Simulation summary

At the HSE06 hybrid DFT level, NaAcS₂ (space group R3̄m) shows a theoretical bandgap energy of 3.60 eV.
According to HSE06+D3, Ag₂CdSnTe₄ (space group I4̄2m) has a theoretical bandgap energy of 0.70 eV.
According to HSE06 hybrid DFT, Bi₆GeTe₉I₂ (space group P3̄m1) (remark: without spin-orbit coupling) has a theoretical bandgap energy of 0.98 eV.
According to HSE06 hybrid DFT, MgP₄Te (space group P2₁) has a theoretical bandgap energy of 0.68 eV.